When Cd4Te3O11(TeO3) in P-1 is calculated with r²SCAN, the calculated least direct gap with spin-orbit coupling is 2.58 eV.

When RbAg2Hg2F7 in Immm is calculated with r²SCAN, the calculated least direct gap with spin-orbit coupling is 0.83 eV.

We ran r²SCAN on Tl2UO4 in I4/mmm and found that its calculated least direct gap with spin-orbit coupling is 1.61 eV.

Experiment gives SnS2 (CdI2 type (C6), P-3m1) a smallest direct gap of 2.88 eV (direct transition, optical absorption). When SnS2 in R-3m is calculated with r2SCAN+rVV10, the calculated least direct gap with spin-orbit coupling is 2.02 eV.

We ran r2SCAN+rVV10 on ZrSn2Se4 in Pbam and found that its calculated least direct gap with spin-orbit coupling is 0.73 eV.

When LaAuOSe in P4bm is calculated with r²SCAN, the calculated least direct gap with spin-orbit coupling is 1.45 eV.

When CsIn5Te8 in C2/m is calculated with r2SCAN+rVV10, the calculated least direct gap with spin-orbit coupling is 0.56 eV.

When SrLaAuTe2S in Cmcm is calculated with r2SCAN+rVV10, the calculated least direct gap with spin-orbit coupling is 0.98 eV.

When NaTlSiO4 in Pnma is calculated with r²SCAN, the calculated least direct gap with spin-orbit coupling is 1.99 eV.

When BiBO3 in R3m is calculated with r²SCAN, the calculated least direct gap with spin-orbit coupling is 3.81 eV.

We ran r2SCAN+rVV10 on SnSeS in P63mc and found that its calculated least direct gap with spin-orbit coupling is 1.34 eV.

We ran r2SCAN+rVV10 on Na2ZrTe2Se in C2/m and found that its calculated least direct gap with spin-orbit coupling is 0.80 eV.